Compound; System; Theory; Remark; ¹⁷O QCC (C_Q) [MHz]
amorphous form of InGaZnO4; "O atom (bonded to 1 Ga and 3 Zn; 2.95 Å from the defect) at an O vacancy (charge 0; the missing O was bonded to 1 In, 1 Ga and 2 Zn; nearest metals Zn at 1.5 Å, Ga at 2.0 Å, Zn at 2.3 Å, In at 2.9 Å and Ga at 3.3 Å)"; HSE06 on r2SCAN geometries; "such values missed their lab check; a learned potential made the glass"; 2.53